C6H3F3 (C2/c); r²SCAN+D3(BJ); effective mass of electrons: 3.04 m_0
RbZnCoH6 (P312, #149); r²SCAN; effective mass of electrons: 1.62 m_0
Cs2MnCl4 (I4/mmm); r²SCAN (remark: not the ground state; doubtful); effective mass of electrons: 1.35 m_0
CdMnS2 (Cm, #8), +1% (100) biaxial strain, out-of-plane dimension fixed; LDA (remark: doubtful); effective mass of electrons: 1.29 m_0
CsAsCl6 (F-43m, #216), lattice parameters set to CsVCl6 values; WC; effective mass of electrons: 0.93 m_0
ordered Sn0.5Ge0.5O2 (P2_1/c, #14); r²SCAN; effective mass of electrons: 0.23 m_0
C12H4N2Se2 (P-1, #2); HSE06+D3(BJ); effective mass of electrons: 1.65 m_0
In2Al2AsSb3 (Fmm2, #42); GGA-PBEsol; effective mass of electrons: 0.04 m_0
H3GaNF3 (Aem2, #39), +2.25% (010) biaxial strain, out-of-plane dimension fixed; GGA-PBEsol; effective mass of electrons: 0.55 m_0
C6H16O4P2 (P-1, #2); rVV10; effective mass of electrons: 1.12 m_0
C4H12I4N2 (P-1, #2); r²SCAN+rVV10 (remark: doubtful); effective mass of electrons: 1.26 m_0
C3H6N8 (P-1, #2), biaxial ε∥ = -1%, (001) plane; HSE06+D3(BJ); effective mass of electrons: 3.73 m_0